Computed values

When La3Ga2Al4 (C2/m) is calculated with DFT (r2SCAN), the electrons per atom (filled shells, Ga 4p) is 2.4, the band centre from the Fermi level (filled shells, Ga 4p) is -2.02 eV, the electrons per atom (filled shells, Al 3p) is 2.2 and the band centre from the Fermi level (filled shells, Al 3p) is -2.07 eV.

When Ag5GaAl2 (Immm) is calculated with DFT (r2SCAN), the electrons per atom (filled shells, Ag 4d) is 9.8, the band centre from the Fermi level (filled shells, Ag 4d) is -5.28 eV, the electrons per atom (filled shells, Ga 4s) is 1.3, the band centre from the Fermi level (filled shells, Ga 4s) is -5.62 eV, the electrons per atom (filled shells, Ga 4p) is 2.2 and the band centre from the Fermi level (filled shells, Ga 4p) is -3.72 eV.

When CsGaNpBr6 (P312) is calculated with r²SCAN+U, the electrons per atom (filled shells, Np 5f) is 3.8, the band centre from the valence band top (filled shells, Np 5f) is -1.70 eV, the electrons per atom (filled shells, Br 4p) is 5.3 and the band centre from the valence band top (filled shells, Br 4p) is -2.03 eV.

When Hf4AlGe (I422) is calculated with DFT (r2SCAN), the electrons per atom (filled shells, Ge 4p) is 3.1 and the band centre from the Fermi level (filled shells, Ge 4p) is -3.08 eV.

We ran r²SCAN+U on Bi2CdCoO6 (P1) and found that its electrons per atom (filled shells, Co 3d) is 7.1, its band centre from the valence band top (filled shells, Co 3d) is -2.72 eV, its electrons per atom (filled shells, O 2p) is 5.1 and its band centre from the valence band top (filled shells, O 2p) is -3.05 eV.

We ran DFT (r2SCAN) on Na2UTe2O10 (C2/m) and found that its electrons per atom (filled shells, U 6d) is 1.7, its band centre from the valence band top (filled shells, U 6d) is -3.40 eV, its electrons per atom (filled shells, U 5f) is 2.6, its band centre from the valence band top (filled shells, U 5f) is -1.84 eV, its electrons per atom (filled shells, Te 5s) is 0.7 and its band centre from the valence band top (filled shells, Te 5s) is -9.32 eV.

We ran DFT (r2SCAN) on Mn5Ga2Al (I4/mmm) and found that its electrons per atom (filled shells, Mn 3d) is 5.7, its band centre from the Fermi level (filled shells, Mn 3d) is -2.83 eV, its electrons per atom (filled shells, Ga 4s) is 1.2, its band centre from the Fermi level (filled shells, Ga 4s) is -7.24 eV, its electrons per atom (filled shells, Ga 4p) is 2.6 and its band centre from the Fermi level (filled shells, Ga 4p) is -3.88 eV.

When In5Se5Cl (P21/m) is calculated with r²SCAN+rVV10, the electrons per atom (filled shells, In 5s) is 1.2, the band centre from the valence band top (filled shells, In 5s) is -4.77 eV, the electrons per atom (filled shells, In 5p) is 1.5, the electrons per atom (filled shells, Se 4p) is 4.5, the band centre from the valence band top (filled shells, Se 4p) is -2.63 eV and the electrons per atom (filled shells, Cl 3p) is 5.4.